Simulation summary

Within r2SCAN+rVV10, a free-standing (010) film of 10 cation layers cut from β (C2/m) Ga2O3 (indexed on a 12.2 × 3.0 × 5.8 Å cell, at -2% biaxial strain, bare) (remark: this method missed its lab check) is found to have a (d_2,3 − d<sub>bulk</sub>)/d<sub>bulk</sub> for cation planes numbered from the surface (mean over both sides of the slab) of -2.8 %, a (d_3,4 − d<sub>bulk</sub>)/d<sub>bulk</sub> for cation planes numbered from the surface (mean over both sides of the slab) of 1.8 %, a (d_4,5 − d<sub>bulk</sub>)/d<sub>bulk</sub> for cation planes numbered from the surface (mean over both sides of the slab) of -1.0 % and a (d_5,6 − d<sub>bulk</sub>)/d<sub>bulk</sub> for cation planes numbered from the surface (mean over both sides of the slab) of 0.8 %.

Within r2SCAN+rVV10, Mg-doped layered hexagonal ZnS (16.7% of cation sites, layers held flat) (unstressed, disorder represented by a single Zn<sub>40</sub>Mg<sub>8</sub>S<sub>48</sub> quasirandom cell) (remark: the same calculation in HSE06 missed its lab check) is found to have a calculated band gap E<sub>g</sub> (counting any defect levels) of 2.02 eV.

One N2 molecule in a-SnO<sub>2</sub> was studied in transition-state theory on r2SCAN+rVV10 (remark: not checked against measurements; a learned potential made the glass; for the intact gas, which may also react with the glass; uncertain by an order of magnitude or more; a real film may be far more permeable; in some cells a lower path may be missing, or what the saddle joins is unconfirmed, or the top is approximate, as no saddle converged), where its 5-cell median of log₁₀ permeability at 25 °C in the dilute limit, with permeability in mol·m/(m²·s·Pa) equals -98.2, its 5-cell median of log₁₀ permeability at 200 °C in the dilute limit, with permeability in mol·m/(m²·s·Pa) equals -67.7 and its 5-cell median of log₁₀ permeability at 400 °C in the dilute limit, with permeability in mol·m/(m²·s·Pa) equals -52.3.

NH3 adsorbed on Mo(321) precovered with 6.3 Br per nm² (1.11 nm² cell) was studied in RPBE//rev-vdW-DF2 (remark: the same calculation in rev-vdW-DF2 missed its lab check on clean surfaces; the layer rearranges into a higher form than its reference, and a lower one may exist), where its adsorption energy E<sub>ads</sub> (negative = bound) equals -0.46 eV and its change in adsorption energy relative to the clean surface (positive = weaker binding) equals 0.30 eV.

Si on Hf's site (2.9 Å into the monoclinic HfO2(001) from the electrode's outer plane; nearest its centre are Si at 0.0 Å, O at 1.6 Å and O at 1.6 Å) in a stack of m-phase HfO<sub>2</sub>(001) contacted on both sides by Ti<sub>3</sub>AlC(001) was studied in PBEsol on r2SCAN geometries (remark: atoms' shifts narrowly missed their lab check; one small model of the interface; the stack's own moments are left out), where its defect-induced initial-state O 1s binding-energy shift for one atom 1.6 Å from the defect center (lower-valued of 2 site types at that distance) equals 0.43 eV, its mean initial-state O 1s core-level shift (CLS) in binding energy due to the defect for 2 atoms at 1.6 Å from its centre (higher in value of 2 inequivalent sets there) equals 0.54 eV, its initial-state shift in the 1s binding energy of one oxygen atom caused by the defect centered 1.7 Å away equals 0.60 eV, its initial-state shift in the 1s binding energy of one oxygen atom caused by the defect centered 3.0 Å away equals -0.60 eV, its initial-state shift in the 4f binding energy of one hafnium atom caused by the defect centered 3.0 Å away equals 0.35 eV and its defect-induced initial-state O 1s binding-energy shift for one atom 3.2 Å from the defect center (lower-valued of 2 site types at that distance) equals -0.45 eV.

An ordered monolayer of the carboxylic acid C12H22O2 (R-COOH → RCOO* + ½ H2, R = undec-10-enyl) on bare Cu(100) (5.26 molecules per nm², 2 per cell) was studied in rev-vdW-DF2, where its number of gauche dihedrals in the tail chains equals 0 per cell, its average number of bonds anchoring the adsorbate to the surface equals 2.5 per molecule and its mean d(O_mol–Cu_surf) equals 2.03 Å.

gaseous Ir(MeCp) (name: (methylcyclopentadienyl)iridium) was studied in G0W0@ωB97X-D3(BJ)//ωB97X-D3(BJ) (remark: not checked against measurements), where its vertical ionization energy from occupied level 19 (counted from the HOMO, degenerate levels as one) equals 18.2 eV, its vertical ionization energy from occupied level 20 (counted from the HOMO, degenerate levels as one) equals 21.5 eV, its vertical ionization energy from occupied level 21 (counted from the HOMO, degenerate levels as one) equals 22.6 eV, its vertical ionization energy from occupied level 22 (counted from the HOMO, degenerate levels as one) equals 23.9 eV and its vertical ionization energy from occupied level 23 (counted from the HOMO, degenerate levels as one) equals 27.0 eV.

The band of the symmetric Zr-C stretch of CH bonded to two C and Zr (mixed with the skeletal bend at Zr bonded to five C, two N and O; one mode per cell) at the reacting site after the step O-SiMe3* + ZrCp(NMe2)3 → O-Zr(C5H5)(NMe2)2* + SiMe3(NMe2) (earlier: SiMe3(NMe2) binds at O-H and loses NMe2 as HNMe2) on hydroxylated α-cristobalite SiO<sub>2</sub>(101) (single silanols, 4.9 OH/nm²) (cell area 1.6 nm²) was studied in rev-vdW-DF2 (remark: the product may have lower forms), where its average length of the stretching bonds equals 2.523 Å.

A freestanding NW (wire axis ∥ [001], D = 0.45 nm) of diplatinum silicide (I4/mmm, No. 139) (6 atoms per unit cell, composition Pt<sub>4</sub>Si<sub>2</sub>) was studied in r2SCAN, where its bond deficit of the ideal cut normalised to the bulk bond count (r<sub>cut</sub> = 2.97 Å) equals 58 % and its fraction of undercoordinated atoms in the ideal bulk-cut structure equals 100 %.

Within r2SCAN+rVV10, polar orthorhombic (Pca21) Hf<sub>0.5</sub>Zr<sub>0.5</sub>O<sub>2</sub> with Lu on 6.25% of the cation sites and compensating vacancies on 1.56% of the O sites (on a (111) polar-phase template at 0% epitaxial strain, in its own energetically favored orientation, one Hf<sub>15</sub>Zr<sub>15</sub>Lu<sub>2</sub>O<sub>63</sub> quasirandom configuration) is found to have a mean Bader net atomic charge on lutetium of 2.21 e, a mean Bader net atomic charge on hafnium of 2.73 e, a mean Bader net atomic charge on zirconium of 2.69 e and a mean Bader net atomic charge on oxygen of -1.36 e.

Within LAK on r2SCAN geometries, an O atom (bonded to 4 In; 3.75 Å from the defect) at an O vacancy with one H 3.4 Å away (charge -1; as H on metal; the missing O was bonded to 3 In and 1 Zn; the metals nearest to the vacant site are In at 1.7 Å, In at 2.0 Å, In at 2.4 Å, In at 2.5 Å and Zn at 3.7 Å) in amorphous indium zinc oxide with an atomic In:Zn ratio of 5:1 (remark: such values missed their lab check; a learned potential made the glass; the structure isn't a minimum in HSE06; it may ionize in a larger cell; metals trap two of the electrons, and in HSE06 such forms are almost never as stable as charge +1) is found to have a NQCC C_Q for ¹⁷O of 2.31 MHz.

Within rev-vdW-DF2, Ti(N(CH3)2)2Cl2 adsorbed on Al-terminated γ-TiAl(110) precovered with 3.7 CH3CH(CH2)CH3 per nm² (surface cell area 1.37 nm²) (remark: may include a further rebuilding of the surface; a rough estimate, and no saddle; the path's top lies elsewhere) is found to have an energy cost of forcing the molecule through the layer, with respect to the gas of 1.66 eV.

Within RPBE//rev-vdW-DF2, the elementary step CH<sub>2</sub>CHCHC* + * → CHCHCHC* + H* on Ir(100) is found to have a forward barrier E<sub>a</sub>,fwd, referenced to the adsorbed reactant of 0.29 eV.

Within r2SCAN, an O atom (bonded to 1 In and 2 Ga; 3.19 Å from the defect) at an O vacancy holding two H (charge 0; as two H on metals; the missing O was bonded to 3 Ga; nearest metals Ga at 1.9 Å, Ga at 2.3 Å, Ga at 2.7 Å, Ga at 3.0 Å and Ga at 3.3 Å) in amorphous indium gallium oxide with an atomic In:Ga ratio of 1:2 (remark: not checked against measurements; a learned potential made the glass; includes a lasting rearrangement of the glass; with the core hole its sign may differ) is found to have an initial-state O 1s core-level shift (CLS) from the mean O binding energy in the defect-free film of -0.34 eV and an O 1s BE shift (initial state only, same atom, defective minus pristine) of -0.02 eV.

Within LAK on r2SCAN geometries, a Ga atom (bonded to 4 O; 3.49 Å from the defect) at an O vacancy (charge +2; the missing O was bonded to 2 Ga and 1 Zn; nearest metals Zn at 2.2 Å, Ga at 2.7 Å, Ga at 3.3 Å, Ga at 3.5 Å and Zn at 3.5 Å) in amorphous gallium zinc oxide with an atomic Ga:Zn ratio of 2:1 (remark: such values missed their lab check; a learned potential made the glass; the sign means little, as η is near 1) is found to have a ⁷¹Ga quadrupolar coupling constant C_Q of 14.7 MHz.

Within PBEsol ΔSCF on r2SCAN+rVV10 geometries, a Cl atom (in Cl2MoO2; bonded to Mo; one of 2 alike) of reacted MoO2Cl2 (turned into Cl2FMoO2 (with F from the slab, on F and Ga)) on GaN(10-10), with one F on each top Ga and one H on each top N (coverage 1.01 per nm²) (remark: not checked against measurements; other products may be lower) is found to have an E<sub>B</sub>(Cl 2p3/2) − E<sub>B</sub>(Cl 2p3/2, Cl bonded to Mo in MoO<sub>2</sub>Cl<sub>2</sub> gas) of -2.01 eV.

Within HSE06, a calcium atom occupying a germanium lattice site in ordered GeSe<sub>0.75</sub>S<sub>0.25</sub> (P-1, No. 2) (ordered alloy, Wyckoff 2i, site coordination 1 S + 2 Se, d<sub>avg</sub> = 2.53 Å) is found to have an only thermodynamically stable charge state of 0.00 e.

Within harmonic transition-state theory on optB88-vdW//rev-vdW-DF2, the elementary step Hf(N(CH<sub>3</sub>)<sub>2</sub>)3(NH<sub>3</sub>)* → Hf(N(CH<sub>3</sub>)<sub>2</sub>)3* + NH<sub>3</sub>* on the Hf/N-terminated HfN(100) surface (remark: the same calculation in rev-vdW-DF2 missed its lab check on barriers; the barrier may be too low, as DFT didn't follow the whole path) is found to have a base-10 logarithm of the forward reaction rate constant in s⁻¹ at 200 °C of 3.2, a base-10 logarithm of the forward reaction rate constant in s⁻¹ at 300 °C of 4.9, a base-10 logarithm of the forward reaction rate constant in s⁻¹ at 400 °C of 6.0 and a log10 of the site-normalized backward rate constant in s⁻¹ at unit coverages, 300 °C of -1.5.

Within PBEsol on HSE06 geometries, interstitial H (charge +1; 2.8 Å into the amorphous SiO2 from the interface; nearest its centre are H at 0.0 Å, O at 1.0 Å and Si at 2.3 Å) in a stack of simulation model 2 of a non-crystalline SiO<sub>2</sub> layer over non-crystalline InGaZnO<sub>4</sub> (remark: atoms' shifts narrowly missed their lab check; one small model of the interface) is found to have an initial-state shift in the 1s binding energy of one oxygen atom caused by the defect centered 1.0 Å away of 2.93 eV, an initial-state shift in the 2p binding energy of one silicon atom caused by the defect centered 2.3 Å away of 1.33 eV, an initial-state shift in the 1s binding energy of one oxygen atom caused by the defect centered 2.4 Å away of 0.74 eV, an initial-state shift in the 3d binding energy of one indium atom caused by the defect centered 3.0 Å away of 0.89 eV, an initial-state shift in the 1s binding energy of one oxygen atom caused by the defect centered 3.0 Å away of 0.87 eV and an initial-state O 1s BE shift due to the defect for the atom with the 3rd highest of 3 distinct values 3.1 Å from its center of 0.48 eV.

Within HSE06 ΔSCF on r2SCAN geometries, a gallium atom occupying an aluminum lattice site neighboring an yttrium atom occupying an aluminum lattice site in alpha-aluminum oxide (charge 0, atom: Ga with 6 O at 1.92 to 2.04 Å, part of the defect) (remark: such values missed their lab check, which had only other elements) is found to have a Ga 2p core-level binding energy shift relative to substitutional Ga on the Al site in charge state 0 of -0.15 eV.

The reaction Si-C + HBr → Si-Br + H-C of one molecule with one Si-C bond in a-SiOC (9 at.% C, H-free, Si<sub>42</sub>C<sub>10</sub>O<sub>64</sub> supercell) (for one 1.97 Å bond taken because it yields a low product, the attacked Si being bonded to 3 O and 1 C and the leaving C to 4 Si, with angles of 100°, 110° and 111° to that bond) was studied in r2SCAN+rVV10 (remark: the glass is a bond-switching model; the highest of 2 saddles; a higher saddle may lie on the way), where its calculated zone-center band gap of the transition-state supercell equals 4.00 eV.

Within ωB97M-V//r2SCAN+rVV10, the reaction Hf(HCOO)* + 3 F* → Hf vacancy + HfF3(HCOO)(g) at a top Hf atom (originally bonded to 6 F) on amorphous HfOF<sub>2</sub> (1.39 nm² surface cell) (remark: not checked against measurements; one site of one small amorphous model) is found to have an energy to desorb the etch product of 3.61 eV.

Within PBEsol on HSE06 geometries, interstitial Rh in monoclinic HfO2 (P21/c) (charge 0, spin 1/2, about C1 symmetry, nucleus: Rh with 5 O at 2.11 to 2.44 Å and 2 Hf at 2.46 to 2.52 Å, part of the defect and with the most spin) (remark: transition-metal guests' couplings missed their lab check; this charge is never the stable one; the orbital term is left out, and may be large) is found to have a ¹⁰³Rh isotropic hyperfine coupling constant A<sub>iso</sub> of 61.4 MHz and an anisotropic ¹⁰³Rh hyperfine constant b (A∥ = a + 2b) of 22.9 MHz.

A C atom (bonded to H and 2 C; one of 5 alike) of intact adsorbed aniline on hydroxyl-terminated hexagonal La<sub>2</sub>O<sub>3</sub>(0001) with a surface OH density of 10.0 nm⁻² (surface coverage 0.83 nm⁻²) was studied in r2SCAN+rVV10 (remark: one of several forms of this termination; the surface is metastable, as it has a lower form; a bond of the surface opens), where its C–H bond length equals 1.09 Å, its lower end of the C–C bond-length range equals 1.39 Å, its upper end of the C–C bond-length range equals 1.40 Å and its height relative to the topmost heavy atom of the surface before adsorption equals 2.1 Å.